BaLaThCuAu$_2$Bi$_4$ (space group Cc), temperature: 300, bands: hse06, carriers: holes, doping: 19 by strained cells' stresses (r²SCAN+rVV10) → longitudinal elastic modulus (AMSET input) 118 GPa
Zn$_2$SnAs$_2$I$_2$ (space group P$\bar{4}$m2), temperature: 600, bands: hse06, carriers: electrons, doping: 19 by strained cells' stresses (r²SCAN+rVV10) → longitudinal elastic modulus (AMSET input) 49 GPa